Computed values

reaction Mo((CH3)3CN)2(NH3)* → Mo((CH3)3CNH)((CH3)3CN)(NH2)* on Mo/N-terminated β-Mo2N(001) / rev-vdW-DF2 / r(N···H) of the scissile bond in the transition structure 1.31 angstrom / nitrogen-hydrogen distance in the activated complex (bond being formed) 1.32 angstrom / ν‡ (magnitude of the imaginary frequency, fixed slab) 1476 1/cm / Bader charge on the adsorbate in the transition state (net) -0.77 e / zero-point energy correction to the forward activation energy -0.14 eV